DFT results

formula & system & theory & remark & Al 2p3/2 core-level binding energy (CLBE, from the surface's pre-adsorption vacuum level, aligned to one measured peak) [eV] \\
\hline
amorphous Al$_{2}$O$_{3}$ with 7.2 OH groups/nm² & surface Al atom (bonded to 4 O, and to O of the adsorbate; 1.8 Å below the adsorbate-free surface's top heavy atom) beside reacted MeSO3H (split into CH3O3S (on Al) and H (on O)), coverage 0.90 per nm² & HSE06 ΔSCF on r2SCAN+rVV10 geometries & its lab check passed, but had no case like this; one small patch, and a learned potential made the glass; the surface is metastable, as it has a lower form; its calibration, in a metal, may not carry over; other products may be lower & 79.72 \\